First-principles data

We ran DFT (LDA) on α-B2O3 (space group P3121) (+1.5% uniaxial strain along [0001]) and found that its computed energy band gap is 6.2 eV. In the lab, unstrained B2O3 (α, hexagonal, P3121) shows a band gap of 9.0 eV.